{"formula": "HfPdNiAl", "sg": "No. 216", "xc": "r2SCAN", "density of electronic states g(E) within roughly 0.4 eV on either side of the Fermi level [states/eV per atom]": 0.581}
{"formula": "Ta2Pd5Ir5", "sg": "P2/m", "case": "1 + 1 superlattice", "xc": "PBEsol", "density of electronic states g(E) within roughly 0.4 eV on either side of the Fermi level [states/eV per atom]": 0.822}
{"formula": "TiCo2As2", "sg": "No. 164", "xc": "PBEsol", "remark": "doubtful: the average over energy may be far from the value at the Fermi level itself, and can even change the other way", "density of electronic states g(E) within roughly 0.4 eV on either side of the Fermi level [states/eV per atom]": 0.846}
{"formula": "MgCdTeSe", "sg": "No. 123", "case": "3 + 3 superlattice", "xc": "r2SCAN", "density of electronic states g(E) within roughly 0.4 eV on either side of the Fermi level [states/eV per atom]": 0.111}
{"formula": "HfTiTe4", "sg": "No. 12", "xc": "r2SCAN+D3(BJ)", "density of electronic states g(E) within roughly 0.4 eV on either side of the Fermi level [states/eV per atom]": 0.378}
{"formula": "HfZrTi2Ge8", "sg": "No. 25", "case": "1 + 1 superlattice", "xc": "LDA", "density of electronic states g(E) within roughly 0.4 eV on either side of the Fermi level [states/eV per atom]": 0.362}
{"formula": "Ca4Pt4AlCd", "sg": "Pmmm", "case": "1 + 1 superlattice", "xc": "r2SCAN", "density of electronic states g(E) within roughly 0.4 eV on either side of the Fermi level [states/eV per atom]": 0.373}
{"formula": "CsKAgF5", "sg": "No. 47", "case": "1 + 1 superlattice", "xc": "optPBE-vdW", "density of electronic states g(E) within roughly 0.4 eV on either side of the Fermi level [states/eV per atom]": 0.431}